First-principles data

sinoite (disilicon dinitride oxide), Cu substituting for Si, charge +1, spin 2, about C1 symmetry, nucleus: Cu with 1 O at 1.78 Å and 3 N at 1.85 to 1.97 Å, part of the defect and with the most spin by r2SCAN on HSE06 geometries -> net spin on the atom (in its Voronoi cell) 0.896 electrons
reactant complex (RC) for the abstraction MoF5(g) + CH3(g) → MoF4(g) + CH3F(g), triplet by ωB97X-D3(BJ) -> entropy at 298 K and 1 bar relative to the separated reactants -124.2 J/(mol K), Mo-C distance (additional bond between the two reactants) 2.69 Å, Mo-C Mayer bond order (additional bond between the two reactants) 0.41, total Hirshfeld charge on the first reactant's atoms -0.17 e, net spin population on the first reactant's atoms 1.19
adsorbate-free W(110), C atom (bonded to 2 C and S, and to W of the surface) of intact adsorbed PhSH, coverage 0.88 per nm² by PBEsol ΔSCF on r2SCAN+rVV10 geometries (remark: not checked against measurements; at best metastable, as a reacted form is lower) -> core-level C 1s binding-energy shift (relative to C bonded to 2 C and S in gaseous PhSH, after adding the adsorbate-free surface's work function) -1.48 eV
orthorhombic Hf0.5Zr0.5O2(100) on amorphous Al2O3, Al atom (bonded to 5 O at 1.77 to 1.95 Å; 4.9 Å into the amorphous Al2O3 from the interface) in a stack by r2SCAN ΔSCF on HSE06 geometries (remark: atoms' shifts narrowly missed their lab check; one small model of the interface; the alloy is an ordered stand-in; the frozen core made Al's shifts 12% off in test molecules) -> core-level Al 2p binding-energy shift (relative to the mean line inside the amorphous Al2O3) -0.07 eV
amorphous SiO2 with Si-bound CH3 groups at an areal density of 4.1 nm⁻², MoOCl4 adsorbed, 1.45 nm² cell by HSE06-D3(BJ)//r2SCAN+rVV10 (remark: not checked against measurements; one patch of a glass that a learned potential made; the slab may have a lower form) -> molecular adsorption energy (negative if bound) -0.83 eV
rhombohedral lithium niobate (LiNbO3) [R3c], LiNbO3-type structure, in hydrostatic tension by DFT (PBEsol) (remark: past the first instability in r2SCAN) -> hydrostatic tensile stress (at 5% mean linear strain) 8.68 GPa, hydrostatic tensile stress (at 6% mean linear strain) 8.52 GPa, hydrostatic tensile stress (at 8% mean linear strain) 7.90 GPa
amorphous In-Zn-O with In:Zn = 1:5, Zn atom (bonded to 4 O; 2.56 Å from the defect) at interstitial H (charge +1; as a hydroxyl; nearest metals Zn at 2.4 Å, Zn at 2.5 Å, Zn at 2.6 Å, Zn at 2.6 Å and Zn at 2.7 Å) by r2SCAN meta-GGA (remark: such values missed their lab check; a learned potential made the glass; includes a lasting rearrangement of the glass) -> quadrupole coupling C_Q of ⁶⁷Zn 28.9 MHz, field-gradient asymmetry η 0.11
OH/H-terminated Si(100)-(2×1) (one of each per dimer, all OH on the same side of the dimer row), reaction O-H* + MoO2Cl2 → O-MoO2Cl* + HCl at a full inhibitor layer of (dimethylamino)trimethylsilane (bound by SiMe3(NMe2) + H* → SiC3H9* + C2H7N; 3.4 per nm²), less one molecule per cell,, 1.18 nm² cell, gas at 10 Pa by transition-state theory on rev-vdW-DF2//r2SCAN+rVV10 (remark: not checked against measurements; an unconfirmed saddle; with estimated vibrations) -> log10 of the net rate per site in s⁻¹, ignoring competing reactions (250 °C) -2.4, log10 of the net rate per site in s⁻¹, ignoring competing reactions (400 °C) -2.1, log10 of the net rate per site in s⁻¹, ignoring competing reactions (550 °C) -1.9
substrate-free Hf0.5Zr0.5O2 film 6 cation layers thick, cut parallel to the (100) plane of the antipolar Pbca crystal, indexed on a 10.0 × 5.2 × 5.1 Å cell, Hf and Zr in alternate planes, with 2 × (O replaced by 2 F) on each face per 27 Å² cell by HSE06 on r2SCAN+rVV10 geometries (remark: not checked against measurements; the k-mesh can miss a band edge) -> electron affinity (from the bulk band edge, mean of both faces) 3.13 eV
gaseous TaI3⁻, quartet, anion of: tantalum triiodide by ωB97X-D3(BJ) -> Hirshfeld charge on the Ta atom -0.01 e, Hirshfeld charge on each I atom -0.33 e, Hirshfeld spin population on the Ta atom 2.62, Hirshfeld spin population on each I atom 0.13
BiAlO3 (perovskite), stress-free, space group R3c, pseudocubic axes a ≤ b ≤ c, single domain at 0 K and fixed strain by DFT-LDA (remark: not checked against measurements; the cell is polar, so this may be a frozen ferroelectric's response) -> static permittivity along a 54.3, static permittivity along b 54.7, static permittivity along c 54.7
YAG (Y3Al5O12) [Ia-3d], B on Al's site, on the 24d site with 4 O neighbours at a mean 1.77 Å by HSE06 hybrid DFT (remark: a charge may not be stable) -> zero phonon line (electron capture at charge +1) 5.29 eV, relaxation energy (electron capture at charge +1) 1.84 eV, mean phonon energy (electron capture at charge +1) 78 meV, lower bound on the Huang Rhys factor (electron capture at charge +1) 23.5, classical barrier to nonradiative capture (electron capture at charge +1) 1.62 eV, emission peak if radiative (electron capture at charge +1) 3.45 eV